First-principles data

formula; symmetry; method; m_e* [m0]
SrAs2Se2S2; P1; rSCAN; 0.35
Cs1 I1 O6 Pd1; P312, no. 149; r2SCAN; 2.12